Simulation summary

* La12Co5Ir in C2/m, 193Ir Mössbauer spectrum: r2SCAN+rVV10 Ir isomer shift relative to Ir metal 3.87 mm/s
* Mg2Ir3Sn in #166, 193Ir Mössbauer spectrum: r²SCAN Ir isomer shift relative to Ir metal 0.02 mm/s
* Ni12IrCu3 in #123, 193Ir Mössbauer spectrum: r²SCAN Ir isomer shift relative to Ir metal 0.86 mm/s
* CaYIrAg in #99, 193Ir Mössbauer spectrum: r²SCAN Ir isomer shift relative to Ir metal 1.61 mm/s
* Ba3LuIr2O9 in #194, 193Ir Mössbauer spectrum: r²SCAN Ir isomer shift relative to Ir metal -0.41 mm/s
* K2La2IrO7 in R-3c, 193Ir Mössbauer spectrum: r²SCAN Ir isomer shift relative to Ir metal 1.05 mm/s
* La3Ir4Sn4 in I-43m, 193Ir Mössbauer spectrum: r²SCAN Ir isomer shift relative to Ir metal -0.60 mm/s
* Na2TlIrCl8 in P2/m, 193Ir Mössbauer spectrum: r2SCAN+rVV10 Ir isomer shift relative to Ir metal -1.83 mm/s
* NbCoIrZn in #216, 193Ir Mössbauer spectrum: r²SCAN Ir isomer shift relative to Ir metal 1.13 mm/s
* IrPdGe2 in #26, 193Ir Mössbauer spectrum: r²SCAN Ir isomer shift relative to Ir metal -0.65 mm/s
* Mg13Ir3 in #167, 193Ir Mössbauer spectrum: r²SCAN Ir isomer shift relative to Ir metal 0.61 mm/s
* SrIr4SnP2 in P4/mmm, 193Ir Mössbauer spectrum: r²SCAN Ir isomer shift relative to Ir metal -0.54 mm/s
* Ni14IrPt in Amm2, 193Ir Mössbauer spectrum: r²SCAN Ir isomer shift relative to Ir metal 0.99 mm/s
* IrCuGaAl in #67, 193Ir Mössbauer spectrum: r²SCAN Ir isomer shift relative to Ir metal -0.73 mm/s
* RbTl2IrBr6 in #59, 193Ir Mössbauer spectrum: r2SCAN+rVV10 Ir isomer shift relative to Ir metal -1.96 mm/s
* La8IrPt2C in #10, 193Ir Mössbauer spectrum: r²SCAN Ir isomer shift relative to Ir metal 3.66 mm/s
* CaTiIrO6 in #163, 193Ir Mössbauer spectrum: r²SCAN Ir isomer shift relative to Ir metal 0.83 mm/s
* Nb2Co2Ir in P4/mbm, 193Ir Mössbauer spectrum: r²SCAN Ir isomer shift relative to Ir metal 0.57 mm/s
* Ca8Ir2Ga in #12, 193Ir Mössbauer spectrum: r²SCAN Ir isomer shift relative to Ir metal 2.26 mm/s
* SrIrGa5 in #123, 193Ir Mössbauer spectrum: r²SCAN Ir isomer shift relative to Ir metal 0.08 mm/s
* Ca2IrSn8 in #123, 193Ir Mössbauer spectrum: r²SCAN Ir isomer shift relative to Ir metal -0.89 mm/s
* CaIrGa in #74, 193Ir Mössbauer spectrum: r²SCAN Ir isomer shift relative to Ir metal 0.15 mm/s
* Ni2IrSi in #69, 193Ir Mössbauer spectrum: r²SCAN Ir isomer shift relative to Ir metal 0.02 mm/s
* LaIrZn2Al in Imm2, 193Ir Mössbauer spectrum: r²SCAN Ir isomer shift relative to Ir metal 1.26 mm/s
* CaGaIrO6 in #163, 193Ir Mössbauer spectrum: r²SCAN Ir isomer shift relative to Ir metal 1.56 mm/s
* Ag2HgIrF8 in P2/m, 193Ir Mössbauer spectrum: r²SCAN Ir isomer shift relative to Ir metal -1.76 mm/s
* Mg3Ir2Ga7 in #15, 193Ir Mössbauer spectrum: r²SCAN Ir isomer shift relative to Ir metal -0.08 mm/s
* Sc2Ir2O7 in #227, 193Ir Mössbauer spectrum: r²SCAN Ir isomer shift relative to Ir metal -0.73 mm/s
* Pr3IrO7 in #63, 193Ir Mössbauer spectrum: r²SCAN Ir isomer shift relative to Ir metal -0.16 mm/s
* FeRh2Ir in #65, 193Ir Mössbauer spectrum: r²SCAN Ir isomer shift relative to Ir metal 0.77 mm/s
* MgHfIrCu in #216, 193Ir Mössbauer spectrum: r²SCAN Ir isomer shift relative to Ir metal 1.92 mm/s, QS(Ir) 0.00 mm/s
* BiMg2IrO8 in Cmmm, 193Ir Mössbauer spectrum: r²SCAN Ir isomer shift relative to Ir metal 1.67 mm/s